DFT results

Formula & Space group & Case & Theory & Remark & Electron affinity [eV] & experimental value \\
\hline
Ge$_{2}$N$_{2}$O & Cmc2$_{1}$, No. 36 & (010) face, film thickness 8.8 Å & HSE06@PBE & - & 4.57 & - \\
ordered AlP$_{0.8}$As$_{0.2}$ & R3m, No. 160 & (11$\bar{2}$0) face, film thickness 7.9 Å & PBEsol+D3(BJ) & - & 4.41 & - \\
brucite-type H$_{2}$ZnO$_{2}$ & - & freestanding sheet, 1-layer-thick film & PBEsol+D3(BJ)+U & - & 1.42 & - \\
beta-silicon nitride & - & (0001) face, film thickness 5.8 Å & r2SCAN & - & 3.64 & Si3N4 (amorphous): electron affinity = 2.1 eV \\
ordered Cd$_{0.5}$Hg$_{0.5}$S & - & (11$\bar{2}$0) thin film, thickness ≈ 8 Å, indexed as {110} in the underlying cubic cell, Se substituted for the outermost S & RPBE+D3 & - & 4.35 & - \\
Na$_{2}$BaS$_{2}$ & P$\bar{3}$m1, No. 164 & (11$\bar{2}$0) face, film thickness 9.1 Å & PBEsol & - & 1.92 & - \\
LuF$_{3}$ (lutetium trifluoride) & P$\bar{3}$m1, No. 164 & (10$\bar{1}$0) face, film thickness 13.4 Å & PBE & - & 2.01 & - \\
ordered Sn$_{0.5}$Ge$_{0.5}$Se$_{0.5}$Te$_{0.5}$ & P4mm, No. 99 & (110) face, film thickness 11.8 Å & PBEsol & - & 3.81 & - \\
HfZnNa$_{2}$O$_{4}$ & C2/m, No. 12 & (010) face, film thickness 7.8 Å & PBEsol & - & 2.50 & - \\
ferroelectric orthorhombic hafnium dioxide & - & (100) face, film thickness 5.3 Å & LDA & - & 3.58 & HfO2 (phase not stated): electron affinity = 2.7 eV \\
Ag$_{2}$GeS$_{3}$ & Cmc2$_{1}$, No. 36 & (100) face, film thickness 17.5 Å & LDA & - & 4.95 & - \\
CdBaPF & P4/nmm, No. 129 & (100) face, film thickness 8.6 Å & HSE06@PBE & - & 2.29 & - \\
cubic SrF2 & Fm-3m & (110) surface, 10.2 Å film & r2SCAN & - & 0.51 & - \\
chloromagnesite (magnesium dichloride) & - & freestanding sheet, 2 monolayers & HSE06@PBE & - & 1.86 & - \\
Sn$_{2}$GeSeTe$_{2}$ & P3m1, No. 156 & (11$\bar{2}$0) face, film thickness 6.5 Å & PBE & - & 4.16 & - \\
2H-SiC & P63mc & (10-10) surface, 8.0 Å film, hydrogen-capped & PBE & - & 1.99 & - \\
ordered Ba$_{0.5}$Sr$_{0.5}$HfO$_{3}$ & I$\bar{4}$2m, No. 121 & (100) face, film thickness 8.7 Å & PBE & - & 2.24 & - \\
CuPt-ordered In$_{0.5}$Ga$_{0.5}$P & R3m, No. 160 & (11$\bar{2}$0) face, film thickness 4.0 Å & LDA & - & 3.93 & - \\
MgSnO$_{2}$ & P2$_{1}$/m, No. 11 & (010) face, film thickness 7.0 Å & PBEsol & - & 2.91 & - \\
epsilon-molybdic oxide & - & freestanding sheet, 3 monolayers & rVV10 & - & 6.75 & MoO3 (Pnma): electron affinity = 6.4 eV \\
ilmenite-type LN & R$\bar{3}$, No. 148 & (10$\bar{1}$1) face, film thickness 4.3 Å & rev-vdW-DF2 & - & 4.25 & LiNbO3 (R3c): electron affinity = 1.5 eV \\
ordered GeS$_{0.2}$Se$_{0.4}$Te$_{0.4}$ & Cm, No. 8 & (010) face, film thickness 6.0 Å & LDA & doubtful: the cell's symmetry or starting geometry may have kept it from a lower structure & 4.47 & - \\
MgGeN$_{2}$ (magnesium germanium nitride) & P3m1, No. 156 & (11$\bar{2}$0) face, film thickness 12.8 Å & r2SCAN & - & 3.79 & - \\
ordered Ga$_{0.4}$Al$_{0.6}$Sb & Imm2, No. 44 & (100) face, film thickness 8.7 Å & r2SCAN & - & 4.00 & - \\